Calculated properties

CaThN2 in I41/amd
functional: r²SCAN shifted to the HSE06 gap
calculated onset above band gap: 0.50 eV
onset of direct absorption at 10 per μm: 2.88 eV
direct absorption at 589 nm: 0.92 per μm
efficiency of an ideal solar cell 0.5 μm thick by direct absorption: 16.1 %

Ga2Te3 in Cc
functional: r²SCAN+rVV10 shifted to the HSE06 gap
calculated onset above band gap: 0.44 eV
onset of direct absorption at 10 per μm: 2.13 eV
direct absorption at 589 nm: 9.3 per μm
efficiency of an ideal solar cell 0.5 μm thick by direct absorption: 20.5 %

MnPtO4 in P2_1/c, no. 14
functional: r²SCAN+U shifted to the HSE06 gap
calculated onset above band gap: 0.31 eV
onset of direct absorption at 10 per μm: 1.96 eV
direct absorption at 589 nm: 19 per μm
efficiency of an ideal solar cell 0.5 μm thick by direct absorption: 21.4 %

KAuTe2 in P4/mbm
functional: r²SCAN+rVV10 shifted to the HSE06 gap
calculated onset above band gap: 0.45 eV
onset of direct absorption at 10 per μm: 1.83 eV
efficiency of an ideal solar cell 0.5 μm thick by direct absorption: 20.7 %

ZnVO3 in Pnma, no. 62
functional: r²SCAN+U shifted to the HSE06 gap
calculated onset above band gap: 0.29 eV
onset of direct absorption at 10 per μm: 2.93 eV
direct absorption at 589 nm: 0.00 per μm
efficiency of an ideal solar cell 0.5 μm thick by direct absorption: 14.1 %

NiInPaS3 in Cmcm, no. 63
functional: r²SCAN shifted to the HSE06 gap
calculated onset above band gap: 0.19 eV
onset of direct absorption at 10 per μm: 1.71 eV
direct absorption at 589 nm: 27 per μm
efficiency of an ideal solar cell 0.5 μm thick by direct absorption: 28.1 %

Na2PdCl6 in R-3, no. 148
functional: r²SCAN+rVV10 shifted to the HSE06 gap
calculated onset above band gap: 0.39 eV
onset of direct absorption at 10 per μm: 3.04 eV
direct absorption at 589 nm: 0.00 per μm
efficiency of an ideal solar cell 0.5 μm thick by direct absorption: 5.0 %

Mg2HfTiN4 in P2/m, no. 10
functional: r²SCAN shifted to the HSE06 gap
calculated onset above band gap: 0.92 eV
onset of direct absorption at 10 per μm: 2.98 eV
direct absorption at 589 nm: 0.55 per μm
efficiency of an ideal solar cell 0.5 μm thick by direct absorption: 13.9 %